r2SCAN+rVV10 run on Tl₂PaCl₇ (C2/c) finished: Cl 3p orbital occupancy per atom = 5.3, normalized first moment of the occupied Cl 3p projected density of states about the VBM = -1.69 eV